Compound; Space group; System; lab value; Functional; Result
alpha-B2O3; -; -3% uniaxial strain along [0001]; -; HSE06@PBE; calculated minimum vertical band gap 8.828 eV
ZnMgPb2Se4; Pm; -; -; DSH; calculated minimum vertical band gap 2.991 eV
TiFr2H6; P-3m1; -; -; DFT-HSE06; "calculated minimum vertical band gap 3.053 eV; Voigt–Reuss–Hill shear modulus 5.94 GPa; modulus of elasticity (Hill average) 15.06 GPa; stiffness matrix element C11 27.92 GPa; stiffness matrix element C12 9.58 GPa; stiffness matrix element C13 4.91 GPa"
Ti3ZrO8; Cm; -; -; DFT-HSE06; calculated minimum vertical band gap 4.580 eV
TiZrMg2N4; P2/m; -; -; DFT-HSE06; calculated minimum vertical band gap 1.554 eV
Mg4SSe2Te; C222; -1.6% uniaxial strain along [001]; -; HSE12s; calculated minimum vertical band gap 3.260 eV
Al4N3P; Cm; -; -; LAK; calculated minimum vertical band gap 1.285 eV
SnPb4STe2Se2; C2/m; -; -; AM05; calculated minimum vertical band gap 0.325 eV
ZnCd6MgS8; P-42m; at 4 GPa; -; GLLB-SC; calculated minimum vertical band gap 3.005 eV
LiLuF4; P2/c; -; LiLuF4 (scheelite, I41/a): band gap 11.0 eV; AM05; calculated minimum vertical band gap 7.196 eV
CaGe4O9; C2; +1% biaxial strain in the (010) plane; -; r²SCAN-L; calculated minimum vertical band gap 3.427 eV
BiTeF; P3m1; -; -; r²SCAN+D3(BJ); calculated minimum vertical band gap 1.465 eV